Simulation summary

| formula | case | functional | remark | quadrupole coupling C_Q of ⁶⁷Zn [MHz] | field-gradient asymmetry η |
|---|---|---|---|---|---|
| amorphous InGaZnO4 (cooled at 3 K/ps) | Zn atom (bonded to 4 O; 3.02 Å from the defect) at interstitial H (charge +1; as a hydroxyl; nearest metals Zn at 2.5 Å, Zn at 2.6 Å, In at 2.7 Å, Zn at 2.9 Å and Zn at 3.0 Å) | r2SCAN | such values missed their lab check; a learned potential made the glass | 25.7 | 0.55 |